Simulation summary

compound & symmetry & system & method & remark & result \\
\hline
LiHfO(AsO4) & #62 & - & r2SCANh & - & ε_inf 3.22; frequency of the lowest Γ-point optical mode -74 cm-1; highest phonon frequency at Γ with the non-analytical term correction 994 cm-1 \\
Y4InS3 & #221 & - & r²SCAN & - & theoretical density 4.99 g/cm3; formation energy ΔEcp relative to the most competing phases 74 meV/atom; Fermi-level density of states 0.26 per eV per atom \\
Li5GeP3 & #44 & (112) surface plane & r²SCAN & - & γ_surf 0.56 J/m² \\
TbB3O6 & #60 & - & r2SCAN, Reuss's bound at 300 K & - & r2SCAN-calculated K_Reuss at 300 K 124.0 GPa \\
Ba5Y3Zn3TaO15 & #186 & - & r²SCAN & - & volume 14.9 Å³/atom \\
PbSn3O8 & #3 & carriers: both & HSE & - & mh* in the lightest direction (HSE06) 2.21 m_0; largest principal hole effective mass (HSE06) 10.21 m_0; assured m*_DOS,h (HSE06) 2.78 m_0; Nv*K* for holes (HSE06) 2.2; assured HSE06 complexity factor for holes 1.0; minimum same-k energy spacing between the topmost valence band and the next near the valence band maximum in HSE06 0.01 eV \\
Bi2Ge2O7 & Fd-3m & (110) surface & r²SCAN & may be polar & γ_surf 0.86 J/m² \\
Si4C4O & #164 & - & HSE & - & calculated VBM–CBM gap 2.62 eV \\
LiErMgWN4 & #7 & - & r2SCAN, of the electrons alone, at long wavelengths & - & Δn 0.132; RI 2.293 \\
Mo3Tc2Si3 & #69 & - & r2SCAN with the coupling to phonons & - & Sommerfeld constant from r2SCAN with any spin-orbit coupling correction included 25.16 mJ/(mol K²) \\
Bi2Ti2O7 & #4 & temperature: 300 & HSE & - & phonon thermal conductivity along c at 300 K from Boltzmann transport calculations with the HSE06 hybrid functional 1.05 W/m-K \\
Nb2RhB2 & #128 & (111) surface plane & r²SCAN & - & γ_surf 2.83 J/m² \\